Calculated properties

Crystal & System & Method & Remark & Shortest bond length between an O atom of the adsorbate and an Mo atom of the surface [Å] \\
\hline
methanol adsorbed on clean Mo(110) & intact molecule, surface coverage 0.89 nm^-2 & vdW-DF2 & at best metastable, as a reacted form is lower in r2SCAN+rVV10 & 2.36 \\